Simulation summary

ordered Ba0.5Sr0.5ZrO3 in Imm2, #44, (010) plane strained biaxially by -2% by HSE06@PBE → calculated energy band gap 5.51 eV